NH2NH_ads on rhodium (100) was studied in rev-vdW-DF2, where its Bader net charge Q_ads equals -0.17 e, its change in work function due to adsorption of one adsorbate per 1.16 nm² equals -0.89 eV and its largest harmonic frequency of the adsorbed species equals 3336 cm^-1.
A Ga atom (bonded to 4 O; 3.40 Å from the defect) (the higher in coupling of 2 such) at an O vacancy holding one H (charge -1; as H on metal; the missing O was bonded to 2 In, 1 Ga and 1 Zn; nearest metals In at 2.1 Å, Zn at 2.1 Å, Ga at 2.3 Å, In at 2.9 Å and Ga at 3.4 Å) in a-In–Ga–Zn–O with cation ratio In:Ga:Zn = 2:3:1 was studied in HSE06 on r²SCAN geometries (remark: such values missed their lab check; a learned potential made the glass; it may ionize in a larger cell; metals trap two of the electrons, and in HSE06 such forms are almost never as stable as charge +1), where its gallium-71 quadrupolar coupling C_Q equals 11.7 MHz.
Within HSE, the H_i–Se_Si center in c-silicon (lowest formation energy configuration for each q) (remark: a charge isn't stable at this strain) is found to have a charge transition level ε(+1/0) relative to the VBM at -2% biaxial strain in the (001) plane, most favorable defect orientation of 0.944 eV, a charge transition level ε(+1/0) relative to the VBM at +2% biaxial strain in the (001) plane, most favorable defect orientation of 0.888 eV, a defect level E(+1/0) − Ev in the most stable orientation, uniaxially stressed along [110] to -1% strain of 1.032 eV and a defect level E(+1/0) − Ev in the most stable orientation, uniaxially stressed along [110] to +1% strain of 1.085 eV.
N_i in HZO (HfZrO4) [Pc] (M_tot = 1 μ_B at q = 0, M_tot = 0 μ_B at q = -1) was studied in r²SCAN (remark: one vibration describes it poorly; such values missed their lab check), where its mean number of phonons emitted (Huang–Rhys factor) on relaxing in charge state 0 from the charge -1 geometry equals 50, its ħω_eff, charge state q = 0, along the 0/-1 configuration coordinate equals 27 meV, its mean number of phonons emitted (Huang–Rhys factor) on relaxing in charge state -1 from the charge 0 geometry equals 37, its ħω_eff, charge state q = -1, along the 0/-1 configuration coordinate equals 39 meV and its 0 K emission peak width (FWHM) for capture of a CBM electron by the 0 charge state equals 0.39 eV.
Within r²SCAN on r²SCAN+rVV10 geometries, a C atom (in C4H11HfO2; bonded to 2 H, O and C; one of 2 alike) of the adsorbed product of the step O-Hf(OEt)3* → O-HfH(OEt)2* + MeCH=O (earlier: Hf(OEt)4 monomer binds at O-H and loses OEt as EtOH) on α-cristobalite SiO2(101) with 4.9 single silanols per nm² (coverage 0.61 per nm²) (remark: the product may have lower forms) is found to have an atoms-in-molecules (AIM) charge on C in the ground state of 0.56 e, a net Bader charge of the core-ionized carbon atom, core-hole charge included of -0.52 e, a number of electrons gained by the adsorbate on core-hole formation from Bader analysis, which overestimates the charge transfer of 0.09 and a full span of initial-state C 1s XPS shifts within the set of like atoms (highest − lowest) of 0.06 eV.
The V_O–Si_Hf center in baddeleyite-type hafnia (on O bonded to 3 Hf at 2.08 Å on average, magnetization 0 μB per cell at charge -2 and 1 μB per cell at charge -3, not the lowest-energy form at charge -3) was studied in HSE (remark: it has rearranged away from the named sites; one charge is never the lowest (negative U); such barriers missed their lab check, and real ones can be far lower), where its classical electron capture barrier at charge -2 from the configuration coordinate diagram equals 0.14 eV.
a-In-Ti-O (In:Ti = 5:1) containing an H_i defect (charge: -1, H–In bonds: 1.90 Å and 1.97 Å, nearest O to H: 2.42 Å) was studied in r²SCAN (remark: a learned potential made the glass; this method's wavenumbers just missed their lab check), where its highest hydrogen mode frequency, harmonic equals 1552 cm^-1 and its Bader charge of H equals -0.51 e.
a Ga dangling bond with two As and one O back-bond near the Al2O3/cation-terminated In0.5Ga0.5As(001) interface (0.5 Å into the In0.5Ga0.5As from interface 1, the upper cation-terminated (001) face of In0.5Ga0.5As against Al2O3, total charge 0, reaction: among the atoms of Ga• + HCl, a step that breaks As-In, In-O, O-Al and Cl-H and forms In-O, In-Cl, Ga-H and Al-O) was studied in RPBE (remark: one path at one site in one model; an end point may not be fully relaxed; not checked against measurements), where its FS energy referenced to the separated reactants, neutral dangling bond and gas-phase HCl equals 0.71 eV.
Within HSE, Zr on Y's site in cubic Y2O3 [Ia-3] (on the Y site with 6 O neighbours at a mean 2.28 Å, net spin 0 μB at charge +1 and 1 μB at charge 0, in a metastable form at charge +1) (remark: such energies were too low in their lab check) is found to have a vertical photoionization energy for electron emission from charge state 0 of 1.84 eV.
F atom transfer from adsorbed Al(C2H5)2F to the Al-terminated NiAl(100) surface, leaving Al(C2H5)2* was studied in r²SCAN+rVV10//rev-vdW-DF2 (remark: the same calculation in rev-vdW-DF2 missed its lab check), where its Ea from the adsorbed reactant equals 0.53 eV and its Ea,app (from the gas-phase reactant) equals -1.91 eV.
Within r²SCAN ΔSCF on HSE06 geometries, a Si atom (bonded to 2 O at 1.59 to 1.62 Å, 1 Ge at 2.37 Å and 1 Si at 2.37 Å; bonded to the added O; 0.4 Å into the Si0.75Ge0.25 from the Si0.75Ge0.25/SiO2 interface at the channel's upper face) at a Si dangling bond (backed by one Ge, one O and one Si) with added O (charge -1; 0.3 Å into the amorphous SiO2 from the Si0.75Ge0.25/SiO2 interface at the channel's upper face) in a stack of HfO2 with an interfacial layer of SiO2 on Si0.75Ge0.25(001) strained to match silicon (remark: atoms' shifts narrowly missed their lab check; one small model of the interface; the alloy is an ordered stand-in; the frozen core made Si's shifts 12% too large in test molecules) is found to have a ΔBE (Si 2p, same atom, with defect minus without) of 0.21 eV.
Within r²SCAN-D4/SMD//B3LYP-D4, acid hydrolysis of the Ti–O bond in the TiO2 cluster model TiF3-OTi(OH)3 by aqueous H3O⁺ (3 additional explicit water molecules, 1 M etchant, hydrolysis) (remark: this method missed its lab check; includes the metal's uptake of water; the metal may hold too few waters; forms with a further bridge, which can be much lower, were left out) is found to have a G(reactant complex) − G(separated reactants) at 25 °C of -46.3 kJ mol⁻¹, a ΔG(separated reactants → TS) at 25 °C for Ti–O rupture of 15.6 kJ mol⁻¹ and a ΔG of the product complex vs. separated reactants (25 °C) of -3.8 kJ mol⁻¹.
La-doped polar orthorhombic Hf0.25Zr0.75O2 (Pca2₁) with La on 6.25% of cation sites and charge-compensating vacancies on 1.56% of O sites (stress-free, single Zr23Hf7La2O63 special quasirandom structure, collective polarization reversal through the Pbcm intermediate with oxygen crossing the cation planes) was studied in r²SCAN (remark: not checked against measurements), where its ferroelectric switching energy barrier equals 139.4 meV per formula unit, its energy of the polarization-reversed state with respect to the starting state, for a fixed dopant arrangement equals 5.9 meV per formula unit and its half of the polarisation reversal 2P_s along the c-axis equals 66.4 μC/cm².
The band of the C-H stretch of CH bonded to two C and Ta (one mode per cell) at the reacting site after the step RuCp2 → Ru(C5H5)* + C5H5* on clean Ta(110) (1.2 nm² supercell) was studied in r²SCAN+rVV10 (remark: the product may have lower forms), where its average length of the stretching bonds equals 1.082 Å and its Cartesian interatomic force constant along the bond equals 33.5 eV/Å².
Within r²SCAN on PBEsol geometries, randomly distributed Co vacancies in dicobalt silicide (Co2Si) [Pnma] (6.2 per 100 lattice sites, i.e. 9% of the Co sublattice, ferromagnetic initialization) (remark: any ferromagnetism of this host is weak, and may not be real; this functional tends to overestimate metals' moments) is found to have a N(EF) of 0.63 states/(eV atom).
Diffusion of interstitial Ti in molybdenum phosphide (MoP) [P-6m2] was studied in HSE06 on r²SCAN geometries (remark: not checked against measurements; a hybrid on so coarse a k-mesh is unreliable in a metal), where its barrier to migration parallel to the (001) plane equals 0.69 eV.